Computed values

| Crystal | System | Functional | Remark | ¹³⁹La isotropic hyperfine coupling constant [MHz] | b(¹³⁹La) (A∥ = a_iso + 2b) [MHz] |
|---|---|---|---|---|---|
| hexagonal lanthanum(III) oxide | point defect Sc_La, charge -1, spin 1/2, about Cs symmetry, nucleus: La with 7 O at 2.39 to 2.84 Å, 3.75 Å from the atom with the most spin, mean of 2 alike | PBEsol on HSE06 geometries | hardly checked against measurements for such a metal; the cell is far too small for this state; the orbital term is left out, and may be large; the isotropic part lacks core polarization | 7.51 | 6.22 |